PBEsol predicts that ilmenite CdSnO3 (R-3) (-2.4% biaxial strain in the (10-10) plane) (remark: doubtful) has an average electronic part of the relative permittivity of 4.961 and a direction-averaged n(0) of 2.227.
PBEsol gives CsKNaH2F (I4mm) an average electronic part of the relative permittivity of 2.631, a direction-averaged n(0) of 1.622 and a birefringence (n_e − n_o) of -0.013.
PBEsol predicts that Mg2Cd3Te5 (I-4m2) (+1.6% uniaxial strain along [100]) (remark: doubtful) has an average electronic part of the relative permittivity of 7.326 and a direction-averaged n(0) of 2.707.
PBEsol+D3(BJ)-ATM predicts that Ta2O5 (Cmmm) (+3% shear strain between [001] and [100]) has an average electronic part of the relative permittivity of 5.402 and a direction-averaged n(0) of 2.324. Measurements on unstrained Ta2O5 (phase not stated) find an electronic permittivity of 4.84 (refractive index squared) and a refractive index of 2.27 (at 488 nm).
PBEsol predicts that monoclinic In2ZnZrN4 (Pm) (remark: doubtful) has an average electronic part of the relative permittivity of 7.719 and a direction-averaged n(0) of 2.778.
PBEsol+U predicts that tetragonal Mg2CdZnO4 (P-4m2) has an average electronic part of the relative permittivity of 4.003 and a direction-averaged n(0) of 2.001.
PBEsol predicts that tetragonal BeCdSi2As4 (I-4) (remark: doubtful) has an average electronic part of the relative permittivity of 12.63, a lattice thermal conductivity at 300 K, averaged over x, y and z of 16.31 W/m·K, a lattice thermal conductivity perpendicular to the c axis at 300 K of 17.38 W/m·K, a lattice thermal conductivity κ_L along c at 300 K of 14.18 W/m·K, a directionally averaged lattice thermal conductivity at 300 K without isotope scattering of 16.76 W/m·K and a direction-averaged n(0) of 3.554.
AM05 gives orthorhombic Na2LiBrI2 (Cmcm) an average electronic part of the relative permittivity of 3.398 and a direction-averaged n(0) of 1.843.
PBEsol predicts that tetragonal Cu5AuAs2 (I4/mmm) (remark: doubtful) has an average electronic part of the relative permittivity of 9.202 and a direction-averaged n(0) of 3.034.
PBEsol gives monoclinic SrAgO2 (C2/m) (uniaxial [001] strain of -1.2%) (remark: doubtful) an average electronic part of the relative permittivity of 10.70 and a direction-averaged n(0) of 3.271.
PBEsol predicts that orthorhombic InAl4SbAs4 (Imm2) (remark: doubtful) has an average electronic part of the relative permittivity of 11.00 and a direction-averaged n(0) of 3.316.
PBEsol gives orthorhombic CdZn4Se4Te (Imm2) (remark: doubtful) an average electronic part of the relative permittivity of 8.060, a lattice thermal conductivity at 300 K, averaged over x, y and z of 5.593 W/m·K, a directionally averaged lattice thermal conductivity at 300 K without isotope scattering of 5.745 W/m·K and a direction-averaged n(0) of 2.839.
EV93 predicts that LiNbO3-type ZnSnO3 (R3c) (+1% biaxial strain in the (11-20) plane) has an average electronic part of the relative permittivity of 4.456 and a direction-averaged n(0) of 2.111.
PBEsol predicts that Tl2SnZn2Te4 (C2/m) (remark: doubtful) has an average electronic part of the relative permittivity of 16.24 and a direction-averaged n(0) of 4.030.
PBEsol predicts that monoclinic BeCdHgS3 (Cm) (remark: doubtful) has an average electronic part of the relative permittivity of 7.130, a lattice thermal conductivity at 300 K, averaged over x, y and z of 3.163 W/m·K, a directionally averaged lattice thermal conductivity at 300 K without isotope scattering of 3.189 W/m·K and a direction-averaged n(0) of 2.670.
LDA predicts that rhombohedral PbB2SiO6 (R-3) has an average electronic part of the relative permittivity of 3.944, a direction-averaged n(0) of 1.986 and a birefringence (n_e − n_o) of -0.047.